First-principles data

| formula | symmetry | case | functional | remark | E_form [eV] |
|---|---|---|---|---|---|
| Nb2Fe | I4/mmm | neutral Nb vacancy, 27-atom cell, Nb-rich | MACE-MPA-0 (machine-learned potential) | - | 2.36 |
| monoclinic YSc5InN7 | Cm | neutral nitrogen vacancy (V_N) (site 7 of 7), 28-atom supercell, referenced to the pure elements | DFT-LDA | doubtful: it includes the strain energy of another functional's geometry | 4.07 |
| ScPtGe | Pnma | neutral Pt-on-Ge antisite, 24-atom cell, from the pure elements | PET-OMAD-S (machine-learned potential) | - | 0.64 |
| triclinic Ta2Se9 | P-1 | neutral selenium vacancy (V_Se) (site 7 of 9), 44-atom simulation cell, Ta-rich chemical potentials | PET-OMat-S (machine-learned potential) | doubtful: it includes the strain energy of another functional's geometry | -0.05 |
| tetragonal Ta2Mo | I4/mmm | neutral hydrogen interstitial defect (H_i), 27-atom simulation cell, Ta-rich chemical potentials | OFR2 | doubtful: it includes the strain energy of another functional's geometry | -0.38 |
| tetragonal BaCu2Sb2 | P4/nmm | neutral barium vacancy (V_Ba), 30-atom supercell, referenced to the pure elements | GGA-PBEsol | - | 3.85 |
| orthorhombic MgSc3Pt2 | Pmc21 | neutral platinum-on-magnesium antisite (Pt_Mg), 24-atom supercell, referenced to the pure elements | r2SCAN meta-GGA | - | -0.46 |
| rhombohedral CsGdS2 | R-3m | neutral gadolinium interstitial (Gd_i), 28-atom supercell, referenced to the pure elements | r2SCAN meta-GGA | - | 3.10 |
| ZrV4W | F-43m | neutral V vacancy, 24-atom cell, from the pure elements | r2SCAN meta-GGA | - | 2.57 |
| tetragonal Pt5CuP | P4/mmm | neutral platinum vacancy (V_Pt) (12-fold site), 28-atom supercell, referenced to the pure elements | r2SCAN meta-GGA | - | 1.11 |
| orthorhombic BaRu2Ge2 | Fddd | neutral ruthenium interstitial (Ru_i), 30-atom supercell, referenced to the pure elements | rev-vdW-DF2 | doubtful: it includes the strain energy of another functional's geometry | 2.85 |
| Ga5As2Sb3 | Cm | neutral As vacancy (site 2 of 2), 30-atom cell, from the pure elements | r2SCAN meta-GGA | doubtful | 3.31 |
| monoclinic Sr2CaNbO6 | P21/c | neutral oxygen vacancy (V_O) (site 1 of 3), 40-atom supercell, referenced to the pure elements | r2SCAN+rVV10 | - | -0.58 |
| tetragonal Y2PdAu3Ga4 | P-4m2 | neutral palladium interstitial (Pd_i), 30-atom supercell, referenced to the pure elements | GGA-PBEsol | - | 0.63 |
| CoP2O7 | C2 | neutral O vacancy (site 1 of 4), 30-atom cell, from the pure elements | r2SCAN meta-GGA | - | 0.01 |
| tetragonal Mo7Ag | P4/mmm | neutral silver-on-molybdenum antisite (Ag_Mo) (site 3 of 3), 32-atom simulation cell, Ag-rich chemical potentials | GGA-PBEsol | - | 1.76 |
| trigonal ZnGa2GeO6 | P-3m1 | neutral germanium-on-gallium antisite (Ge_Ga), 40-atom supercell, referenced to the pure elements | MACE-MPA-0 (machine-learned potential) | - | 0.93 |
| tetragonal In4AsSb3 | I-42m | neutral arsenic-on-antimony antisite (As_Sb) (site 1 of 2), 32-atom supercell, referenced to the pure elements | HSE06 hybrid DFT | doubtful: it includes the strain energy of another functional's geometry | -0.04 |
| tetragonal Ni5Ga2Si | I4/mmm | neutral silicon-on-nickel antisite (Si_Ni) (next to 8 Ni and 4 Si), 32-atom supercell, referenced to the pure elements | r2SCAN meta-GGA | - | -0.24 |
| Y8IrZn2 | P-1 | neutral Zn vacancy, 33-atom cell, from the pure elements | r2SCAN meta-GGA | - | 1.50 |
| Mg3Cu2Zn2P4 | P-3m1 | neutral Cu-on-Zn antisite, 33-atom cell, from the pure elements | DFT-LDA | doubtful: it includes the strain energy of another functional's geometry | 0.03 |
| trigonal Pd3Au4AgSn8 | P-3m1 | neutral silver-on-gold antisite (Ag_Au) (next to 1 Ag, 1 Pd and 6 Sn), 48-atom supercell, referenced to the pure elements | r2SCAN meta-GGA | - | 0.56 |
| r-BN | - | neutral boron-on-nitrogen antisite (B_N), 64-atom simulation cell, B-rich chemical potentials | SevenNet-0 (machine-learned potential) | doubtful: it includes the strain energy of another functional's geometry | 4.57 |
| tetragonal Y2Pt9Ag | P4/mmm | neutral platinum-on-yttrium antisite (Pt_Y), 24-atom supercell, referenced to the pure elements | BEEF-vdW | doubtful: it includes the strain energy of another functional's geometry | 3.89 |